When OCl2 (I41/amd) (at 2 GPa) is calculated with r²SCAN+D3(BJ), the effective mass of electrons is 0.68 m_0.
We ran DFT (PBEsol) on Pb1 Rb2 Se2 (#72) (lattice fixed to that of Rb2PbTe2) and found that its effective mass of electrons is 1.32 m_0.
We ran mBJ on La2 Lu1 O9 Y3 (#156) (remark: doubtful) and found that its effective mass of electrons is 7.25 m_0.
When Ba3 Cu2 O5 S2 Sc2 (#139) (biaxially strained by -0.5% in the (110) plane) is calculated with DFT (PBEsol), the effective mass of electrons is 0.46 m_0.
We ran LAK on In1 Pt2 Sb1 Ti2 (#122) (biaxially strained by +2.4% in the (001) plane) (remark: doubtful) and found that its effective mass of electrons is 0.68 m_0.
We ran PBEsol+D3 on Al2 O4 Sn1 (#63) and found that its effective mass of electrons is 0.54 m_0.
When C6H2I2N2O (#19) is calculated with rVV10 (remark: doubtful), the effective mass of electrons is 4.69 m_0.
When SrCd2F6 (C2/m) is calculated with DFT (PBEsol), the effective mass of electrons is 0.57 m_0.
We ran HSE12s on B2 Ga1 O6 Y1 (#148) and found that its effective mass of electrons is 0.63 m_0.
When Cs2 F6 Fe1 Rb1 (#87) is calculated with DFT (PBEsol) (remark: doubtful), the effective mass of electrons is 8.38 m_0.
We ran r2SCAN meta-GGA on Fr4 P2 Zn1 (#166) and found that its effective mass of electrons is 0.24 m_0.
We ran HSE06 hybrid DFT on Al6 As1 N5 (#146) (biaxially strained by +1% in the (0001) plane) and found that its effective mass of electrons is 0.26 m_0.
When Ge3 H3 Lu1 O6 (#160) is calculated with vdW-DF-cx, the effective mass of electrons is 0.88 m_0.
When Cd4 Hf1 O8 Si1 (#10) is calculated with HSE06 hybrid DFT, the effective mass of electrons is 0.26 m_0.
When orthorhombic barium disilicide (#62) (biaxially strained by +1.2% in the (100) plane) is calculated with DFT (PBEsol), the effective mass of electrons is 0.34 m_0.
When C7H5FO2 (P21) is calculated with rVV10, the effective mass of electrons is 3.09 m_0.